Calculated properties

r2SCAN+rVV10 predicts that MoOCl4 adsorbed on 1 ML H(fcc)/Ru(0001) (slab cell with a surface area of 1.01 nm²) (remark: not checked against measurements; crowded by its periodic images; the adsorbed molecule is an ion) has a molecular adsorption energy (negative if bound) of -1.02 eV.

r2SCAN+rVV10 predicts that dimethylbis(methylcyclopentadienyl)hafnium adsorbed on a full inhibitor layer of acetylacetone (enol) (bound by Hacac + OH* → C5H7O2* + H2O; 3.3 per nm²) on a-HfO2 with a surface OH coverage of 6.7 per nm² (slab cell with a surface area of 1.19 nm²) (remark: one patch of a glass that a learned potential made) has a shortest distance from the molecule's C to an inhibitor's H of 2.68 Å, a height of the precursor's Hf above the undisturbed layer's top heavy atom of 2.8 Å and a net Bader charge of the adsorbed molecule of 0.00 e.

transition-state theory on optB88-vdW//r2SCAN+rVV10 predicts that the reaction C2H5S* → C2H4 + SH* at a full inhibitor layer of diethyl disulfide (bound by Et2S2 → 2 C2H5S*; 2.8 per nm²) on clean TiN (100) facet (slab cell with a surface area of 1.78 nm²) (remark: r2SCAN+rVV10 missed its lab check on layers' densities and losses; with estimated vibrations) has a Arrhenius activation energy of desorption of the gaseous product (250 °C) of 0.47 eV and a log10 of the rate constant of desorption of the gaseous product in s⁻¹ (250 °C) of 10.2.

rev-vdW-DF2//r2SCAN+rVV10 predicts that the reaction Mo(PhEt)2 → C16H19Mo* + H* (by C-H scission; Mo(PhEt)2 = bis(ethylbenzene)molybdenum) at a full inhibitor layer of pyridine (bound by pyridine → C5H4N* + ½ H2; 4.7 per nm²), less one molecule per cell, on bare W(110) (1.48 nm² cell) (remark: not checked against measurements; a higher saddle may lie on the way; a spectator ligand has slipped on or left its metal; a structure isn't fully relaxed; other bonds change too; the inhibitors move aside, over an unknown barrier) has a transition-state energy (relative to the separated reactants) of 0.20 eV and a shift of the transition-state energy by the inhibitor (inhibited less uninhibited surface, each at its best site) of 3.45 eV.

r2SCAN+rVV10 gives the reaction HfCp(NMe2)3 → Hf(C5H5)(NMe2)2* + NMe2* (HfCp(NMe2)3 = (cyclopentadienyl)tris(dimethylamido)hafnium) at a full inhibitor layer of thiophene (bound by thiophene → C4H3S* + ½ H2; 4.7 per nm²) on pristine Cu(111) (slab cell with a surface area of 1.48 nm²) (remark: not checked against measurements; from a constrained structure, not a true saddle; the inhibitors move aside, over an unknown barrier) a transition-state energy (relative to the separated reactants) of 3.07 eV, an activation barrier (from the adsorbed state) of 3.77 eV and a shift of the transition-state energy by the inhibitor (inhibited less uninhibited surface, each at its best site) of 3.85 eV.

transition-state theory on r2SCAN+rVV10 predicts that the reaction O-H* + Mo(NtBu)2(NMe2)2 → O-Mo(NtBu)2(NMe2)* + HNMe2 (Mo(NtBu)2(NMe2)2 = bis(tert-butylimido)bis(dimethylamido)molybdenum) at a full inhibitor layer of ethanol (bound by EtOH + OH* → C2H5O* + H2O; 5.4 per nm²), less one molecule per cell, on amorphous Al2O3 with 7.2 OH per nm² (1.11 nm² cell, gas at 10 Pa) (remark: not checked against measurements; crowded by its periodic images; from a constrained structure, not a true saddle; one patch of a glass that a learned potential made; the slab has a lower form; the top may be a constrained point on the way into the layer; with estimated vibrations) has a log10 of the prefactor of the reaction from the adsorbed state in s⁻¹ (250 °C) of 10.2 and a log10 of the rate constant of the reaction from the adsorbed state in s⁻¹ (250 °C) of -12.1.

HSE06-D3(BJ)//r2SCAN+rVV10 gives the reaction O-H* + Ru(EtCp)2 → O-Ru(EtCp)* + EtCpH (Ru(EtCp)2 = bis(ethylcyclopentadienyl)ruthenium) at a full inhibitor layer of (dimethylamino)dimethyl(octyl)silane (bound by SiMe2(nOct)(NMe2) + H* → SiC10H23* + C2H7N; 2.8 per nm²) on amorphous SiO2 with 4.1 OH per nm² (1.45 nm² cell) (remark: not checked against measurements; from a constrained structure, not a true saddle; one patch of a glass that a learned potential made; the slab has a lower form) a transition-state energy (relative to the separated reactants) of 6.99 eV and an activation barrier (from the adsorbed state) of 8.07 eV.